DFT results

1. 4H-CSi (No. 186), Sc-F pair (Sc_Si–F_i), 4H, quasi-cubic Si site, q = -1, S = 1/2, approx. C1 symmetry: r2SCAN on HSE06 geometries (remark: this charge is never the stable one) net spin on all the C atoms 0.85 electrons, net spin on all the F atoms 0.02 electrons, net spin on all the Sc atoms 0.10 electrons, net spin on all the Si atoms 0.03 electrons